Computed values

Within PBEsol ΔSCF on r2SCAN+rVV10 geometries, a surface O atom (bonded to H and Si, and to Ni of the adsorbate; donating an H bond to O; 0.3 Å below the adsorbate-free surface's top heavy atom) beside the adsorbed product of the step O-Ni(C5H5)* + HCOOH → O-Ni(O2CH)* + CpH (earlier: NiCp2 binds at O-H and loses Cp as CpH) on α-cristobalite SiO2(101) with 4.9 Q³ silanols/nm² (coverage 0.61 per nm²) (remark: its lab check passed, but had no case like this; the product may have lower forms) is found to have a core-level O 1s binding energy (from the vacuum level of the adsorbate-free surface, calibrated to one measured line) of 539.16 eV and a core-level O 1s binding-energy shift (relative to the substrate's own line) of 1.22 eV.

Within PBEsol ΔSCF on r2SCAN+rVV10 geometries, an O atom (in C2H5O; bonded to C, and to Zr of the surface; accepting an H bond from O) of reacted EtOH (split into C2H5O (on Zr) and H (on O)) on clean (001)-oriented monoclinic ZrO2 surface (coverage 0.93 per nm²) (remark: its lab check passed, but had no case like this; the surface is metastable, as it has a lower form; other products may be lower) is found to have a core-level O 1s binding energy (from the vacuum level of the adsorbate-free surface, calibrated to one measured line) of 536.71 eV and a core-level O 1s binding-energy shift (relative to the substrate's own line) of 0.89 eV.

A surface O atom (bonded to 2 Hf, and to Si of the adsorbate; 0.3 Å above the adsorbate-free surface's top heavy atom) beside reacted Si2Cl6 (split into Cl4Si2 (on O) and 2 × Cl (on Hf)) on clean (001)-oriented monoclinic HfO2 surface (coverage 0.95 per nm²) was studied in r2SCAN ΔSCF on r2SCAN+rVV10 geometries (remark: its lab check passed, but had no case like this; the surface is metastable, as it has a lower form; other products may be lower), where its core-level O 1s binding energy (from the vacuum level of the adsorbate-free surface, calibrated to one measured line) equals 536.69 eV, its core-level O 1s binding-energy shift (relative to the substrate's own line) equals 0.64 eV, its initial-state part of the O 1s shift (relative to the substrate's own line) equals 0.21 eV and its final-state (screening) part of the O 1s shift (relative to the substrate's own line) equals 0.43 eV.

An O atom (in C4H13AlNO; bonded to H and Al; accepting an H bond from O) of the adsorbed product of the step O-AlH2(NEtMe2)* + H2O → O-AlH(OH)(NEtMe2)* + H2 (earlier: AlH3(NEtMe2) binds at O-H and loses H as H2) on hydroxylated alpha-phase Al2O3 (0001) with 15.3 × 10¹⁴ bridging OH groups per cm² (coverage 0.73 per nm²) was studied in HSE06 ΔSCF on r2SCAN+rVV10 geometries (remark: its lab check passed, but had no case like this; the product may have lower forms), where its core-level O 1s binding energy (from the vacuum level of the adsorbate-free surface, calibrated to one measured line) equals 534.77 eV and its core-level O 1s binding-energy shift (relative to the substrate's own line) equals 0.61 eV.